First-principles data

rVV10 predicts that tetragonal KrF2 (P4_2/mnm, no. 136) (4 GPa) has an enthalpy with the I4/mmm phase taken as zero of 47.23 meV/atom.